First-principles data

compound; system; functional; remark; min. Ru-H bond distance [Å]; maximum Ru–H bond length [Å]; Ru-Ru bond length (min) [Å]; upper end of the Ru–Ru bond-length range [Å]; distance from surface Ru to the bonded N atom of the adsorbate [Å]
Ru(0001) with 1 ML of H in fcc sites; "surface Ru atom (bonded to 2 H and 9 Ru, and to N of the adsorbate; 0.2 Å above the adsorbate-free surface's top heavy atom) beside reacted Sn(NMe2)4 (split into C6H18N3Sn (on Ru) and C2H7N (with H from the slab, with no bond to the surface)), surface coverage 0.99 nm⁻²"; r2SCAN+rVV10; other products may be lower; 1.82; 1.83; 2.63; 2.80; 2.33